First-principles data

1. AlN, B-Be pair (BAl–BeAl), charge 0, spin 1/2, about C1 symmetry, nucleus: Al with 4 N at 1.87 to 1.95 Å, 1.95 Å from the atom with the most spin: r2SCAN on HSE06 geometries quadrupole coupling eQVzz/h of ²⁷Al 5.17 MHz, net spin on the atom (in its Voronoi cell) -0.003 electrons
2. EtSH adsorbed on TiN(111), with a full layer of F in the places of the next N, non-dissociative adsorption, θ = 1.08 nm⁻²: vdW-DF2 (remark: not checked against measurements; an idealized termination) adsorption energy (negative if bound) -0.30 eV
3. hafnon (HfSiO4), La-P pair (LaHf–PSi), charge +1, spin 1/2, about C2v symmetry, nucleus: La with 8 O at 2.29 to 2.49 Å, part of the defect, 2.43 Å from the atom with the most spin: PBEsol on HSE06 geometries (remark: not a gapped ground state in this method; the isotropic part lacks core polarization) isotropic ¹³⁹La hyperfine coupling a -20.7 MHz, axial ¹³⁹La hyperfine coupling b (A∥ = a + 2b) 51.8 MHz
4. a-InGaZnO (In:Ga:Zn = 3:1:2), Zn atom (bonded to 4 O; 2.50 Å from the defect) at an O vacancy holding two H (charge +2; as one H on metal and a hydroxyl; the missing O was bonded to 1 In and 2 Zn; nearest metals Zn at 1.9 Å, Zn at 2.0 Å, In at 2.1 Å, In at 3.3 Å and Ga at 3.4 Å): r2SCAN (remark: not checked against measurements; a learned potential made the glass; without the cell's charged background, about 0.2 eV higher per unit of positive charge; with the core hole its sign may differ) initial-state Zn 1s binding-energy shift (relative to its element's mean in the defect-free film) 0.22 eV, initial-state Zn 1s binding-energy shift (relative to the same atom without the defect) 0.17 eV
5. pristine (110) face of NiAl, ordered monolayer of the amine C4H11N (R-NH2 → RNH2*, R = butyl): r2SCAN+rVV10 on rev-vdW-DF2 geometries (remark: not checked against measurements; a small difference, which magnifies errors) reaction energy per added molecule (on going from 3.46 to 4.33 per nm², negative if favourable) -0.6 eV
6. gaseous WOF4(OMe2), name: (dimethyl ether)tetrafluorooxotungsten: binary-encounter-Bethe (BEB) theory on G0W0 levels//ωB97X-D3(BJ) (remark: not checked against measurements) total electron-impact ionization cross section at 100 eV 17.4 Å², total electron-impact ionization cross section at 200 eV 15.4 Å², total electron-impact ionization cross section at 500 eV 9.83 Å², total electron-impact ionization cross section at 1000 eV 6.18 Å²
7. the aqueous cleavage of the Ga-O bond of Ga(OH)2(H2O)-OIn(OH)2(H2O) (a cluster model of an oxide of In, Ga, Zn or Sn, such as IGZO or ITO) by HF with H3O⁺, 3 further explicit waters, etchant at 1 mol/L, its parts already together, a path on which the metal first binds the new group: LC-ωPBE-D3(BJ)/SMD//B3LYP-D4 (remark: this method missed its lab check; includes the metal's uptake of water; the metal may hold too few waters; forms with a further bridge, which can be much lower, were left out) Gibbs energy of the reactant complex relative to the separated reactants (25 °C) -112.0 kJ/mol, Gibbs energy of the first transition state relative to the separated reactants (Ga-F forms, 25 °C) -82.4 kJ/mol, Gibbs energy of the intermediate relative to the separated reactants (with the bond whole and a new group other than water on the metal, 25 °C) -110.9 kJ/mol, Gibbs energy of the second transition state relative to the separated reactants (Ga-O breaks, 25 °C) -79.5 kJ/mol, Gibbs energy of the product complex relative to the separated reactants (25 °C) -102.3 kJ/mol
8. the reaction SiH2I2* → SiH2I* + I* on Si-terminated PtSi(011) (axes b < a < c) precovered with 5.1 F per nm², 1.58 nm² cell: rev-vdW-DF2 (remark: not checked against measurements; it may split as it lands) reaction energy (each species adsorbed separately) -0.05 eV
9. clean hexagonal La2O3(0001), Cl atom (in Cl4Si2; bonded to Si; one of 2 alike) of reacted Si2Cl6 (split into Cl4Si2 (on La and O) and 2 × Cl (on La)), 0.83 nm⁻² coverage: r2SCAN+rVV10 (remark: other products may be lower) bond length Cl-Si 2.03 Å, height above the adsorbate-free surface's top heavy atom 3.6 Å
10. first transition state in the aqueous cleavage of the Si-N bond of Si(OSiH3)3-NHSiH3 (a cluster model of silicon oxynitride) by HF2⁻ with NH4⁺, 3 further explicit waters, etchant at 1 mol/L, its parts already together, associative path; at this point: Si-F forms and H transfer: ωB97M-V/SMD//B3LYP-D4 Si-N Wiberg bond order (bond to the leaving group) 0.80, intrinsic atomic orbital charge on the central Si 1.84 e, intrinsic atomic orbital charge on the leaving N -1.17 e, Si-F Wiberg bond order (forming bond) 0.16
11. subsurface F_i beneath Al/Co-terminated CoAl(110), F coverage 4.4 atoms/nm² (3 per cell), most weakly bound atom at its most stable subsurface site within 2.15 Å of the surface, the rest staying adsorbed: rev-vdW-DF2 height of F above the clean surface's top atoms -1.39 Å, distance from F to the nearest Al 1.86 Å, distance from F to the nearest Co 1.93 Å, distance from F to the nearest other F of the layer 4.83 Å, Bader charge of F -0.95 e
12. bilayer of a-Al2O3 on top of a-InGa3Zn2O8, Al atom (bonded to 4 O at 1.76 to 2.02 Å and 1 S at 2.26 Å; bonded to the added S; 0.1 Å into the amorphous InGa3Zn2O8 from the interface) at an O vacancy with added S (charge 0; 0.6 Å into the amorphous Al2O3 from the interface) in a stack: HSE06 ΔSCF (remark: atoms' shifts narrowly missed their lab check; one small model of the interface; includes a wider rearrangement of the stack; the frozen core made Al's shifts 12% off in test molecules; includes this model's interface dipole) core-level Al 2p binding-energy shift (relative to the mean line inside the amorphous Al2O3 without the defect) -0.50 eV